Simulation summary

Calculations on the (110) surface of TiMnBe4 (space group F-43m) with r²SCAN yield a work function Φ of 4.64 eV. With r²SCAN, we obtain for tetragonal Li<sub>2</sub>AlBO<sub>4</sub> (space group I-4) a mass density of 2.79 g cm⁻³, a formation energy ΔE<sub>cp</sub> relative to the most competing phases of 41 meV per atom and a cohesive energy E<sub>c</sub> of 5.76 eV atom⁻¹.